Task: estimate the r²SCAN result for bcc Mo Σ5 (310)[001] symmetrical tilt grain boundary with Mn impurity (substituting on the most compressed Mo site, one solute atom per 0.78 nm²) (remark: this method missed its lab check).
Answer: energy change on moving the solute from a substitutional site in bulk Mo to the segregation site 0.08 eV